According to r2SCAN+rVV10, a neutral S atom on P's site in H-covered 2×2 InP(001) surface (a single H on every dimer, surface cell of 1.39 nm²) (remark: includes a rearrangement of the surface) has a mean length of the S atom's bonds to the host (in the top atomic layer (a covered site)) of 2.63 Å and a mean length of the S atom's bonds to the host (in the top atomic layer (a threefold site next to one anion)) of 2.49 Å.
At the r2SCAN+rVV10 level, a neutral S atom on Si's site in H-covered Si(001)-2×1 (2.36 nm² cell) shows a mean length of the S atom's bonds to the host (in the third atomic layer (between the dimer rows)) of 2.32 Å, a mean length of the S atom's bonds to the host (in the fourth atomic layer (between the dimer rows)) of 2.49 Å, a mean length of the S atom's bonds to the host (in the fourth atomic layer (under a dimer row)) of 2.43 Å, a d$_{avg}$ of the S–host bonds with S in atomic layer 6 of 2.46 Å, a mean length of the S atom's bonds to the host (in the ninth atomic layer) of 2.46 Å and a mean length of the S atom's bonds to the host (in the top atomic layer, without that site's H) of 2.32 Å.